First-principles data

Cs2HgSnTe4 (space group I-42m), (100) surface, 13.5 Å film; HISS; IP 5.80 eV
ordered Ga0.2Al0.8P0.8As0.2 (space group I-4, tetragonal); HSE06; theoretical widest gap in the density of states around EF 2.259 eV; theoretical E_gap (HOMO-LUMO) 2.259 eV
ordered Si0.5Sn0.5 (110) (space group Pnnm, orthorhombic), 9.8 Å film, hydrogen-capped; HSEsol; IP 5.11 eV
ordered HfTa0.5Nb1.5N3 (space group P3m1, trigonal), Ti_Hf (site 1 of 2), 1 in 8; BEEF-vdW; density of electronic states g(E) within roughly 0.4 eV on either side of the Fermi level 0.278 states/eV per atom
Mg3IrCu2 (space group P-3m1); rev-vdW-DF2; density of electronic states g(E) within roughly 0.4 eV on either side of the Fermi level 0.314 states/eV per atom
CrZr3Se6 (space group R-3, rhombohedral), Hf_Zr (site 2 of 2), 1 in 9; PBEsol+DMFT; maximum PM-phase persistent d-shell moment 4.438 Bohr magnetons; largest equal-time local magnetic moment of any d shell 4.508 Bohr magnetons
Si2C (010) (space group P2/m, monoclinic), 7.7 Å film; PBEsol; surface energy γ 1.84 J/m²
MgO (11-20) (space group P63mc, hexagonal), 8.1 Å film; HSE06; theoretical energy band gap 4.45 eV; vs experiment: bulk MgO (Fm-3m): band gap = 7.6 eV
Al3Mn4Ta (110) (space group P4/mmm, tetragonal), 8.5 Å film; PBEsol; surface energy γ 2.18 J/m²
VMn3Te8, sheet; optB88-vdW; work function φ 4.95 eV
W3MoS3Te5 (space group P1), neutral S vacancy (site 1 of 3), 24-atom cell, from the pure elements; r2SCAN (remark: doubtful: it includes the strain energy of another functional's geometry); defect formation enthalpy ΔHf 3.53 eV
SrLa2Ag2Al7 (space group C2/m); r2SCAN; unit-cell edge length a 9.905 Å; lattice parameter b 5.719 Å; unit-cell parameter c 9.622 Å
SnInAu2Ba (100) (space group I-4m2, tetragonal), 6.9 Å film; HSEsol (remark: doubtful); density of electronic states g(E) within roughly 0.2 eV on either side of the Fermi level 0.423 states/eV per atom
HgCu2GeS3Se (space group Cm, monoclinic); r2SCAN; theoretical widest gap in the density of states around EF 0.228 eV; theoretical E_gap (HOMO-LUMO) 0.228 eV
Ag3Sc2 (space group I4/mmm, tetragonal), neutral Sc_Ag (next to 6 Ag and 8 Sc), 25-atom cell, Sc-rich; PET-OMAD-S (machine-learned potential); defect formation enthalpy ΔHf 0.52 eV
Ge2Bi2S2Te3 (space group R3m), neutral S-on-Te antisite (next to 6 Bi), 36-atom cell; rVV10; theoretical widest gap in the density of states around EF 0.241 eV; theoretical E_gap (HOMO-LUMO) 0.241 eV